[linear response in r2SCAN] TiNb2 (#12): electron-phonon coupling constant = 1.16
[linear response in PBEsol] Sr2Rh5B4 (Fmmm): electron-phonon coupling constant = 0.61